First-principles data

am-InGaZnO4, O atom (bonded to 2 In, 1 Ga and 1 Zn; 2.94 Å from the defect) at an O vacancy holding two H (charge +2; as one H on metal and a hydroxyl; the missing O was bonded to 1 In and 2 Ga; nearest metals Ga at 1.9 Å, Ga at 2.1 Å, In at 2.3 Å, Zn at 2.9 Å and Zn at 3.1 Å) by HSE06 on r2SCAN geometries (remark: such values missed their lab check; a learned potential made the glass; includes a lasting rearrangement of the glass) -> oxygen-17 quadrupolar coupling C_Q -1.56 MHz